DFT results

(001) Rb2CoF4 surface (space group I4/mmm), 20.5 Å slab | r²SCAN | average nearest-neighbor distance: 2.265 Å | film thickness t from the outermost nuclear positions: 17.70 Å | minimum distance between any two atoms: 1.996 Å
(010) Mn2Rh3Ge surface (space group Cmmm), 19.2 Å slab | PBEsol | average nearest-neighbor distance: 2.538 Å | film thickness t from the outermost nuclear positions: 17.17 Å | minimum distance between any two atoms: 2.449 Å
(001) VP4 surface (space group C2/c), 8.1 Å slab | r²SCAN | average nearest-neighbor distance: 2.211 Å | film thickness t from the outermost nuclear positions: 6.575 Å | minimum distance between any two atoms: 2.185 Å
(11-20) GaAlNP surface (space group P3m1), 7.0 Å slab | PBEsol | average nearest-neighbor distance: 1.973 Å | film thickness t from the outermost nuclear positions: 6.345 Å | minimum distance between any two atoms: 1.802 Å
(100) BaCrO4 surface (space group I4_1/amd), 11.7 Å slab | HSE06 | average nearest-neighbor distance: 1.809 Å | film thickness t from the outermost nuclear positions: 10.41 Å | minimum distance between any two atoms: 1.602 Å
SrAgAl2Si (space group Imm2), (100) surface, 4.2 Å film | r²SCAN | average nearest-neighbor distance: 2.640 Å | film thickness t from the outermost nuclear positions: 2.359 Å | minimum distance between any two atoms: 2.471 Å
SrInP (space group P4/nmm), (100) surface, 6.4 Å film | r²SCAN | average nearest-neighbor distance: 2.647 Å | film thickness t from the outermost nuclear positions: 4.414 Å | minimum distance between any two atoms: 2.422 Å
(110) Co5GeSi4 surface (space group P4/m), 18.1 Å slab | r²SCAN | average nearest-neighbor distance: 2.292 Å | film thickness t from the outermost nuclear positions: 17.68 Å | minimum distance between any two atoms: 2.245 Å